r2SCAN+rVV10 run on Tl2SiF6(01-12) surface (No. 164) finished: surface energy σ = 0.28 J m⁻²
HSE06 run on Si11As7 (No. 10) finished: calculated smallest direct gap = 1.50 eV
r2SCAN run on Co-Ni-Cu-Ga compound Co6Ni8CuGa (No. 139), (111)-oriented surface finished: surface energy σ = 2.05 J m⁻²
r2SCAN run on barium neodymium fluoride (Ba5Nd3F19) (No. 160) (remark: 4f moments left out) finished: net magnetic moment μ = 0.00 μB per atom
HSE06 run on Mg3Ga2SiO8 (No. 212) finished: calculated smallest direct gap = 5.36 eV, calculated band gap including spin-orbit coupling = 5.36 eV
HSE06 run on Ca4CoHf5Ti5TaO28 (No. 1) finished: calculated smallest direct gap = 4.20 eV, calculated band gap including spin-orbit coupling = 4.17 eV
r2SCAN run on gallium tin selenide (GaSnSe) (No. 164) finished: second-highest principal plasma energy divided by the highest = 1, fraction of incident solar radiation absorbed by a flat surface = 50 %, visible light transmittance of a film 10 nm thick = 27 %, plasmonic quality factor −ε1/ε2 at 633 nm = 0.00, reflectivity R(λ = 633 nm) = 51 %, difference in %R between polarizations (λ = 633 nm) = 3 points
r2SCAN+rVV10 run on Rb2BeSnTe4 (C2/c) finished: theoretical density = 4.60 g/cc, energy relative to competing phases = 23 meV/atom, cohesive energy Ec = 3.11 eV per atom
r2SCAN run on LaSiBO5 stillwellite (No. 144) finished: formation energy = -3.25 eV per atom
HSE06 run on beta-Sr2SiO4 (P21/c) finished: calculated Eg = 6.35 eV
r2SCAN run on Co-Zn compound CoZn (No. 20) finished: theoretical density = 8.43 g/cc, energy relative to competing phases = 32 meV/atom, cohesive energy Ec = 3.12 eV per atom, electronic density of states at the Fermi level N(EF) = 0.49 per eV per atom
r2SCAN run on elpasolite Cs2KFeF6(110) surface finished: surface energy σ = 0.39 J m⁻²